Computed values

crystal	space group	theory	largest atomic moment [μB]	magnetisation [T]	size of the spin polarisation at Fermi level [%]	lead of parallel spins over the best other order [meV per magnetic atom]
orthorhombic CoNb2B2	Immm	DFT-r2SCAN	0.80	0.00	0.00	-19.3